Calculations on polar orthorhombic zirconia (under 7.5 GPa pressure) with MACE-MPA-0 (machine-learned potential) yield a relative enthalpy ΔH vs. the P42/nmc polymorph of -14.76 meV/atom. Calculations on 1T-titanium diselenide (under 2 GPa pressure) with SevenNet-0 (machine-learned potential) yield a relative enthalpy ΔH vs. the P42/nmc polymorph of -216.7 meV/atom.